Simulation summary

Q: What does MACE-MPA-0 (machine-learned potential) give for rhombohedral BiAgSe₂ (remark: without LO-TO splitting)?
A: The top optical phonon is 149 cm⁻¹.

Task: estimate the r2SCAN+D3(BJ) result for Al8Te2Se3S3 in Cm (-1.5% biaxial strain in the (100) plane).
Answer: mean electron mass 0.49 electron masses